Computed values

Within ωB97X-D3(BJ), the gas-phase ligand-exchange TS for TaF$_{5}$ + SiH$_{2}$Cl$_{2}$ → TaClF$_{4}$ + SiH$_{2}$ClF (singlet reaction channel) is found to have a bond-breaking Ta···F distance of 2.09 angstrom, a Mayer bond order for the Ta-F bond being cleaved of 0.43, a bond-breaking Si···Cl distance of 2.43 angstrom, a Mayer bond order for the Si-Cl bond being cleaved of 0.56, a forming Ta–Cl bond length of 2.47 angstrom and a Ta–Cl Mayer bond order (forming bond) of 0.64. an intermediate complex in the ligand exchange TaF$_{5}$ + AlH$_{3}$ → TaHF$_{4}$ + AlH$_{2}$F in the gas phase (S = 0, new bonds formed and old bonds not yet broken) was studied in ωB97X-D3(BJ), where its length of the Ta–F bond that is cleaved in the reaction equals 2.08 angstrom, its MBO of the Ta–F bond that breaks in the reaction equals 0.46, its length of the Al–H bond that is cleaved in the reaction equals 1.74 angstrom, its MBO of the Al–H bond that breaks in the reaction equals 0.41, its separation of the tantalum and hydrogen atoms between which the reaction forms a bond equals 1.94 angstrom and its Mayer bond order of the Ta–H bond formed in the reaction equals 0.52. Within ωB97X-D3(BJ), the pre-reactive complex for the protonolysis reaction TaF$_{5}$ + HCOOH → Ta(HCOO)F$_{4}$ + HF in the gas phase (singlet spin state) is found to have a length of the Ta–F bond that is cleaved in the reaction of 1.95 angstrom, a MBO of the Ta–F bond that breaks in the reaction of 0.78, a length of the H–O bond that is cleaved in the reaction of 1.00 angstrom, a MBO of the H–O bond that breaks in the reaction of 0.88, a separation of the tantalum and oxygen atoms between which the reaction forms a bond of 2.20 angstrom and a Mayer bond order of the Ta–O bond formed in the reaction of 0.41. the product adduct in the gas-phase ligand-exchange reaction of TaF$_{5}$ with Al(C$_{2}$H$_{5}$)$_{3}$ to give Ta(C$_{2}$H$_{5}$)F$_{4}$ and Al(C$_{2}$H$_{5}$)$_{2}$F (singlet spin state) was studied in ωB97X-D3(BJ), where its length of the Ta–F bond that is cleaved in the reaction equals 2.11 angstrom, its MBO of the Ta–F bond that breaks in the reaction equals 0.46, its length of the Al–C bond that is cleaved in the reaction equals 4.44 angstrom, its MBO of the Al–C bond that breaks in the reaction equals 0.00, its separation of the tantalum and carbon atoms between which the reaction forms a bond equals 2.13 angstrom and its Mayer bond order of the Ta–C bond formed in the reaction equals 1.10. Within ωB97X-D3(BJ), the product complex of the gas-phase ligand exchange TaF5 + Al(CH3)2Cl → TaClF4 + Al(CH3)2F (singlet) is found to have a length of the Ta–F bond that is cleaved in the reaction of 2.08 angstrom, a MBO of the Ta–F bond that breaks in the reaction of 0.48, a length of the Al–Cl bond that is cleaved in the reaction of 4.88 angstrom, a MBO of the Al–Cl bond that breaks in the reaction of 0.00, a separation of the tantalum and chlorine atoms between which the reaction forms a bond of 2.27 angstrom and a Mayer bond order of the Ta–Cl bond formed in the reaction of 1.22.